{"compound": "iron selenide Fe₂Se₃", "space_group": "P3̄m1", "method": "r2SCAN", "calculated bandgap energy [eV]": 0.00}
{"compound": "Ba₃P₂F₄", "space_group": "P2/c", "method": "HSE06", "calculated bandgap energy [eV]": 1.24}
{"compound": "La-Mg-Co compound LaMgCo₂", "space_group": "Pmma", "method": "r2SCAN", "calculated bandgap energy [eV]": 0.00}
{"compound": "GaAl2MoTe6", "space_group": "Pnma", "method": "r²SCAN+rVV10", "calculated bandgap energy [eV]": 0.71}
{"compound": "gadolinium copper oxide GdCuO₂", "space_group": "R3̄m", "method": "HSE06", "calculated bandgap energy [eV]": 3.89}
{"compound": "K₂ZrCl₃F₃", "space_group": "P3̄", "method": "HSE06", "calculated bandgap energy [eV]": 6.06}
{"compound": "Ba2Ca2Sb2O", "space_group": "I4/mmm", "method": "HSE06", "calculated bandgap energy [eV]": 0.99}
{"compound": "MgBO₂F", "space_group": "Cmc2₁", "method": "HSE06", "calculated bandgap energy [eV]": 6.65}
{"compound": "Co-Rh-Pt compound Co₃Rh₄Pt", "space_group": "P6₃/mmc", "method": "r2SCAN", "calculated bandgap energy [eV]": 0.00}
{"compound": "Ba3Sr2La10Al6Mo4O35", "space_group": "Immm", "method": "HSE06", "calculated bandgap energy [eV]": 1.12}
{"compound": "MgB₂C₄", "space_group": "C2/c", "method": "HSE06", "calculated bandgap energy [eV]": 0.36}
{"compound": "K₅TiVOF₁₂", "space_group": "Cm", "method": "GW (G0W0 from r²SCAN)", "calculated bandgap energy [eV]": 6.06}
{"compound": "MgBe₆C₂N₂", "space_group": "R3m", "method": "HSE06", "calculated bandgap energy [eV]": 1.71}
{"compound": "scandium tantalum nitride ScTa₃N₆", "space_group": "Ia3̄", "method": "r²SCANh", "calculated bandgap energy [eV]": 1.02}
{"compound": "Li₄OF₂", "space_group": "R3̄m", "method": "r2SCAN", "calculated bandgap energy [eV]": 5.39}
{"compound": "Zr₃CO₄", "space_group": "P3̄m1", "method": "r²SCAN+rVV10", "calculated bandgap energy [eV]": 0.00}
{"compound": "silver gold bismuth oxide AgAu₂BiO", "space_group": "P4/nmm", "method": "r²SCAN+rVV10", "calculated bandgap energy [eV]": 0.00}
{"compound": "manganese scandium sulfide Mn₂Sc₂S₅", "space_group": "P4̄m2", "method": "r²SCAN+rVV10", "calculated bandgap energy [eV]": 1.05}
{"compound": "radium osmium oxide RaOs₂O₆", "space_group": "P2₁2₁2₁", "method": "r2SCAN", "calculated bandgap energy [eV]": 0.57}
{"compound": "Zn10W3O16", "space_group": "P3", "system": "no spin", "method": "r2SCAN", "calculated bandgap energy [eV]": 0.00}
{"compound": "titanium tungsten boride TiWB₂", "space_group": "I4₁md", "method": "r2SCAN", "calculated bandgap energy [eV]": 0.00}
{"compound": "Ba3IrO5", "space_group": "C2/c", "method": "r²SCAN+rVV10", "calculated bandgap energy [eV]": 0.33}
{"compound": "PbMg2O4", "space_group": "P4122", "method": "HSEsol", "calculated bandgap energy [eV]": 3.09}
{"compound": "aluminum vanadium oxide AlVO₄", "space_group": "F4̄3m", "method": "HSE06", "calculated bandgap energy [eV]": 5.07}